Computed values

At the LDA level, Hf4RhIn [P4/mmm] (remark: doubtful: it includes the strain energy of another functional's geometry) shows a ΔEf of -0.40 eV atom⁻¹.
According to LDA, Al2CoIr [Fm-3m, no. 225] has a ΔEf of -0.83 eV atom⁻¹.
At the PET-MAD-S 1.6 (machine-learned potential) level, CdZrZn2 [P4/mmm] (remark: doubtful: it relaxed to a cell whose proportions differ from the given one's by over 8%) shows a ΔEf of -0.17 eV atom⁻¹.
According to WC, ordered SrSe0.5Te0.5 [P4/mmm, no. 123] (remark: doubtful: it includes the strain energy of another functional's geometry) has a ΔEf of -1.89 eV atom⁻¹.
According to HSE06, PtPd [I41/amd] (remark: doubtful: it includes the strain energy of another functional's geometry) has a ΔEf of -0.02 eV atom⁻¹.
According to HSE06, HgCuAgSiTe4 [I-4, no. 82] has a ΔEf of -0.22 eV atom⁻¹.
According to PBEsol, L11 AgPd [R-3m, no. 166] has a ΔEf of -0.06 eV atom⁻¹.
According to vdW-DF-C09, SnCd2SiAs4 [I-4, no. 82] has a ΔEf of -0.07 eV atom⁻¹.
According to PBEsol, BiAg3Se4 [P-43m, no. 215] has a ΔEf of -0.03 eV atom⁻¹.
At the OFR2 level, PdIrYLa [F-43m, no. 216] shows a ΔEf of -0.77 eV atom⁻¹.
At the PET-OMat-S (machine-learned potential) level, PdNi5Ti2 [C222, no. 21] shows a ΔEf of -0.44 eV atom⁻¹.
At the PBEsol level, AgCu2K3C6 [C2/m, no. 12] (remark: doubtful: it relaxed to a cell whose proportions differ from the given one's by over 8%) shows a ΔEf of 0.38 eV atom⁻¹.
At the LDA level, NaLiAl2Te4 [I-4] shows a ΔEf of -0.64 eV atom⁻¹.
At the PET-OMat-S (machine-learned potential) level, Ru2Si3 [P-3m1, no. 164] shows a ΔEf of -0.39 eV atom⁻¹.
According to BEEF-vdW, Sn2PdTi6 [P-62m, no. 189] has a ΔEf of -0.26 eV atom⁻¹.
At the PBEsol level, Cd2Zn2SeTe3 [P3m1] shows a ΔEf of -0.40 eV atom⁻¹.
At the WC level, ZnLaMg2P3 [P63/mmc, no. 194] (remark: doubtful: it includes the strain energy of another functional's geometry) shows a ΔEf of -0.80 eV atom⁻¹.
According to HSE06, GaCaSiN [P4/nmm, no. 129] has a ΔEf of -0.49 eV atom⁻¹.
According to HSE06, ZrSn2S5Se [Cm] (remark: doubtful: it includes the strain energy of another functional's geometry) has a ΔEf of -0.80 eV atom⁻¹.
According to r2SCAN, NiRh2YB [P4/mmm, no. 123] has a ΔEf of -0.75 eV atom⁻¹.
At the r2SCAN level, Ga2Ca3As4 [C2/c, no. 15] shows a ΔEf of -1.03 eV atom⁻¹.
At the RPA@PBEsol level, VZr2 [P6/mmm] (remark: doubtful: it includes the strain energy of another functional's geometry) shows a ΔEf of 0.27 eV atom⁻¹.
At the HSE06 level, NbHf3N4 [Pmmm, no. 47] shows a ΔEf of -1.59 eV atom⁻¹.
At the r2SCAN+D3(BJ) level, Ga7AlAs7Bi [R3m, no. 160] shows a ΔEf of -0.38 eV atom⁻¹.
According to optB88-vdW, Be2BaSb2 [I4/mmm, no. 139] has a ΔEf of -0.38 eV atom⁻¹.
At the HSE06 level, ZnAu2GeTe4 [I-4, no. 82] (remark: doubtful: it includes the strain energy of another functional's geometry) shows a ΔEf of -0.21 eV atom⁻¹.
At the PET-OMAD-S (machine-learned potential) level, Ga2Al2As3Bi [R3m, no. 160] shows a ΔEf of -0.23 eV atom⁻¹.
At the SCAN+rVV10 level, V5Ge [Cmmm] (remark: doubtful: it includes the strain energy of another functional's geometry) shows a ΔEf of -0.25 eV atom⁻¹.
According to OFR2, Sn4AuNi [P4/mmm, no. 123] has a ΔEf of -0.11 eV atom⁻¹.
According to PBEsol, Cu2Au2La [I4/mmm, no. 139] has a ΔEf of -0.34 eV atom⁻¹.
According to PET-MAD-S 1.6 (machine-learned potential), CdMgY2Cs2Se6 [Amm2, no. 38] has a ΔEf of -1.74 eV atom⁻¹.
According to SevenNet-0 (machine-learned potential), InZn3O4 [I-42m, no. 121] has a ΔEf of -1.33 eV atom⁻¹.